Calculated properties

- the aqueous half-reaction [Mn(OH)(H2O)5]²⁺ + e⁻ ⇌ [Mn(OH)(H2O)5]⁺: r2SCAN-D4/SMD//B3LYP-D4 with 12 explicit outer waters (remark: the method's mean absolute error on like measurements is 0.30 V; a structure keeps a stray imaginary mode) standard redox potential (vs. SHE) 0.46 V
- aqueous half-reaction [RuF(OH)(H2O)4]²⁺ + H⁺ + e⁻ ⇌ [RuF(H2O)5]²⁺: PBE0-D3(BJ)/SMD//B3LYP-D4 with 12 explicit outer waters (remark: the method's mean absolute error on like measurements is 0.19 V) standard redox potential (vs. SHE) 1.13 V
- aqueous half-reaction [PtCl(OH)3(H2O)2] + 2 H⁺ + 2 e⁻ ⇌ [PtCl(OH)(H2O)2] + 2 H2O: LC-ωPBE-D3(BJ)/SMD//B3LYP-D4 with no outer waters (remark: the same calculation in ωB97M-V/SMD missed its lab check; the method's mean absolute error on like measurements is 0.44 V) standard redox potential (vs. SHE) 1.14 V
- the aqueous half-reaction [Ru(OH)3(H2O)3]⁺ + e⁻ ⇌ [Ru(OH)3(H2O)3]: ωB97M-V/SMD//B3LYP-D4 with no outer waters and a literature proton hydration energy (remark: this method missed its lab check; the method's mean absolute error on like measurements is 0.49 V) standard redox potential (vs. SHE) 0.74 V
- aqueous half-reaction [MoO2Cl2(OH)]²⁻ + H2O + H⁺ + e⁻ ⇌ [MoCl2(OH)4]²⁻: PBE0-D3(BJ)/SMD//B3LYP-D4 with 12 explicit outer waters (remark: the method's mean absolute error on like measurements is 0.19 V) standard redox potential (vs. SHE) -0.07 V
- [Fe(C₆H₄O₂)(H₂O)₄]⁺(aq)/[Fe(C₆H₄O₂)(H₂O)₄](aq) half-cell, ligand, in any protonation state: catecholate: ωB97M-V/SMD//B3LYP-D4 with 12 explicit outer waters (remark: the method's mean absolute error on like measurements is 0.19 V; a ligand is largely a radical, so the oxidation state is only formal) standard redox potential (vs. SHE) 0.57 V
- aqueous half-reaction [Fe(OH)3(H2O)3] + H⁺ + e⁻ ⇌ [Fe(OH)2(H2O)3] + H2O: ωB97M-V/SMD//B3LYP-D4 with no outer waters (remark: this method missed its lab check; the method's mean absolute error on like measurements is 0.49 V) standard redox potential (vs. SHE) 0.80 V
- aqueous half-reaction [SnF2(OH)4]²⁻ + 2 H⁺ + 2 e⁻ ⇌ [SnF2(OH)2]²⁻ + 2 H2O: ωB97M-V/SMD//B3LYP-D4 with no outer waters (remark: this method missed its lab check; the method's mean absolute error on like measurements is 0.49 V) standard redox potential (vs. SHE) -0.09 V
- aqueous half-reaction [Fe(C6H5O7)(H2O)3] + e⁻ ⇌ [Fe(C6H5O7)(H2O)3]⁻, ligand, in any protonation state: citrate: PBE0-D3(BJ)/SMD//B3LYP-D4 with 12 explicit outer waters (remark: the method's mean absolute error on like measurements is 0.19 V) standard redox potential (vs. SHE) 0.57 V
- aqueous half-reaction [RuO4(OH)]⁻ + H⁺ + e⁻ ⇌ [RuO4]⁻ + H2O: ωB97M-V/SMD//B3LYP-D4 with 12 explicit outer waters (remark: the method's mean absolute error on like measurements is 0.19 V; a relaxation didn't converge) standard redox potential (vs. SHE) 2.42 V
- aqueous half-reaction [Ru(OH)5(H2O)]⁻ + H⁺ + e⁻ ⇌ [Ru(OH)4(H2O)2]⁻: PBE0-D3(BJ)/SMD//B3LYP-D4 with 12 explicit outer waters (remark: the method's mean absolute error on like measurements is 0.19 V) standard redox potential (vs. SHE) 0.53 V
- [RuF₂(H₂O)₄]⁺(aq)/[RuF₂(H₂O)₄](aq) half-cell: r2SCAN-D4/SMD//B3LYP-D4 with no outer waters and a literature proton hydration energy (remark: the same calculation in ωB97M-V/SMD missed its lab check; the method's mean absolute error on like measurements is 0.26 V) standard redox potential (vs. SHE) -0.76 V
- aqueous half-reaction [Co(C3H4N2)(H2O)5]³⁺ + e⁻ ⇌ [Co(C3H4N2)(H2O)5]²⁺, ligand, in any protonation state: imidazole: PBE0-D3(BJ)/SMD//B3LYP-D4 with no outer waters and a literature proton hydration energy (remark: the same calculation in ωB97M-V/SMD missed its lab check; the method's mean absolute error on like measurements is 0.38 V; a ligand is largely a radical, so the oxidation state is only formal; a species may have a lower form) standard redox potential (vs. SHE) 2.24 V
- aqueous half-reaction [Ru(C6H5N3)(H2O)5]³⁺ + e⁻ ⇌ [Ru(C6H5N3)(H2O)5]²⁺, ligand, in any protonation state: benzotriazole: PBE0-D3(BJ)/SMD//B3LYP-D4 with no outer waters and a literature proton hydration energy (remark: the same calculation in ωB97M-V/SMD missed its lab check; the method's mean absolute error on like measurements is 0.38 V) standard redox potential (vs. SHE) 0.86 V
- the aqueous half-reaction [MoO2F2(H2O)2] + e⁻ ⇌ [MoOF2(OH)2]⁻ + H2O: r2SCAN-D4/SMD//B3LYP-D4 with 12 explicit outer waters (remark: the method's mean absolute error on like measurements is 0.30 V) standard redox potential (vs. SHE) -0.30 V
- the aqueous half-reaction [RuOF4(HF)] + 2 e⁻ ⇌ [RuF5(OH)]²⁻: LC-ωPBE-D3(BJ)/SMD//B3LYP-D4 with no outer waters and a literature proton hydration energy (remark: the same calculation in ωB97M-V/SMD missed its lab check; the method's mean absolute error on like measurements is 0.44 V) standard redox potential (vs. SHE) 2.25 V
- the aqueous half-reaction [Cu(OH)2(H2O)3] + e⁻ ⇌ [Cu(OH)2]⁻ + 3 H2O: r2SCAN-D4/SMD//B3LYP-D4 with no outer waters and a literature proton hydration energy (remark: the same calculation in ωB97M-V/SMD missed its lab check; the method's mean absolute error on like measurements is 0.26 V) standard redox potential (vs. SHE) 0.17 V
- aqueous half-reaction [Fe(NH3)3(H2O)3]³⁺ + e⁻ ⇌ [Fe(NH3)3(H2O)3]²⁺: PBE0-D3(BJ)/SMD//B3LYP-D4 with 12 explicit outer waters (remark: the method's mean absolute error on like measurements is 0.19 V) standard redox potential (vs. SHE) 0.89 V
- aqueous half-reaction [Cu(OH)3(H2O)]⁻ + H⁺ + e⁻ ⇌ [Cu(OH)2]⁻ + 2 H2O: ωB97M-V/C-PCM//B3LYP-D4 with no outer waters (remark: the same calculation in ωB97M-V/SMD missed its lab check) standard redox potential (vs. SHE) 1.15 V
- the aqueous half-reaction [Cu(N2H4)(H2O)5]²⁺ + e⁻ ⇌ [Cu(N2H4)(H2O)2]⁺ + 3 H2O, ligand, in any protonation state: hydrazine: ωB97M-V/SMD//B3LYP-D4 with no outer waters and a literature proton hydration energy (remark: this method missed its lab check; the method's mean absolute error on like measurements is 0.49 V) standard redox potential (vs. SHE) 0.66 V
- aqueous half-reaction [Cu(CH2N5)(H2O)5]⁺ + e⁻ ⇌ [Cu(CH2N5)(H2O)] + 4 H2O, ligand, in any protonation state: 5-aminotetrazolate: r2SCAN-D4/SMD//B3LYP-D4 with 12 explicit outer waters (remark: the method's mean absolute error on like measurements is 0.30 V; a structure keeps a stray imaginary mode) standard redox potential (vs. SHE) 0.19 V
- the aqueous half-reaction [IrCl(H2O)5]³⁺ + e⁻ ⇌ [IrCl(H2O)5]²⁺: ωB97M-V/SMD//B3LYP-D4 with no outer waters and a literature proton hydration energy (remark: this method missed its lab check; the method's mean absolute error on like measurements is 0.49 V; a structure keeps a stray imaginary mode) standard redox potential (vs. SHE) 3.04 V
- 2-electron reduction of aqueous [Au(OH)₄]⁻ to [Au(OH)₂]⁻ with uptake of 2 H⁺ and loss of 2 H₂O: ωB97M-V/SMD//B3LYP-D4 with 12 explicit outer waters plus a DLPNO-CCSD(T) correction found without them (remark: the method's mean absolute error on like measurements is 0.09 V) standard redox potential (vs. SHE) 1.11 V
- aqueous half-reaction [FeF4(H2O)2]⁻ + e⁻ ⇌ [FeF4]²⁻ + 2 H2O: PBE0-D3(BJ)/SMD//B3LYP-D4 with no outer waters and a literature proton hydration energy (remark: the same calculation in ωB97M-V/SMD missed its lab check; the method's mean absolute error on like measurements is 0.38 V) standard redox potential (vs. SHE) -0.45 V
- aqueous half-reaction [MnO4]⁻ + e⁻ ⇌ [MnO4]²⁻: r2SCAN-D4/SMD//B3LYP-D4 with no outer waters and a literature proton hydration energy (remark: the same calculation in ωB97M-V/SMD missed its lab check; the method's mean absolute error on like measurements is 0.26 V) standard redox potential (vs. SHE) 0.11 V
- aqueous half-reaction [Ni(OH)3(H2O)3] + H⁺ + e⁻ ⇌ [Ni(OH)2(H2O)4]: PBE0-D3(BJ)/SMD//B3LYP-D4 with no outer waters (remark: the same calculation in ωB97M-V/SMD missed its lab check; the method's mean absolute error on like measurements is 0.38 V) standard redox potential (vs. SHE) 1.73 V
- the aqueous half-reaction [Fe(H2O)6]³⁺ + e⁻ ⇌ [Fe(H2O)6]²⁺: PBE0-D3(BJ)/SMD//B3LYP-D4 with 12 explicit outer waters (remark: the method's mean absolute error on like measurements is 0.19 V) standard redox potential (vs. SHE) 0.91 V
- aqueous half-reaction [CoF4(H2O)2]⁻ + e⁻ ⇌ [CoF4]²⁻ + 2 H2O: PBE0-D3(BJ)/SMD//B3LYP-D4 with no outer waters and a literature proton hydration energy (remark: the same calculation in ωB97M-V/SMD missed its lab check; the method's mean absolute error on like measurements is 0.38 V) standard redox potential (vs. SHE) 1.53 V
- aqueous half-reaction [MoO2F4]²⁻ + H⁺ + e⁻ ⇌ [MoOF4(OH)]²⁻: PBE0-D3(BJ)/SMD//B3LYP-D4 with 12 explicit outer waters (remark: the method's mean absolute error on like measurements is 0.19 V) standard redox potential (vs. SHE) 0.26 V
- electrochemical reduction of [Sn(OH)₃(H₂O)₃]⁺(aq) by 2 e⁻ to give [Sn(OH)₃]⁻(aq) with loss of 3 H₂O: PBE0-D3(BJ)/SMD//B3LYP-D4 with 12 explicit outer waters (remark: the method's mean absolute error on like measurements is 0.19 V; a structure keeps a stray imaginary mode) standard redox potential (vs. SHE) -0.09 V
- aqueous half-reaction [Co(H3SiO4)(H2O)5]²⁺ + e⁻ ⇌ [Co(H3SiO4)(H2O)5]⁺, ligand, in any protonation state: silicate: ωB97M-V/SMD//B3LYP-D4 with 12 explicit outer waters (remark: the method's mean absolute error on like measurements is 0.19 V) standard redox potential (vs. SHE) 1.69 V
- the aqueous half-reaction [RuOF3(OH)(H2O)] + 2 e⁻ ⇌ [RuF3(OH)3]²⁻: ωB97M-V/SMD//B3LYP-D4 with no outer waters and a literature proton hydration energy (remark: this method missed its lab check; the method's mean absolute error on like measurements is 0.49 V) standard redox potential (vs. SHE) 1.59 V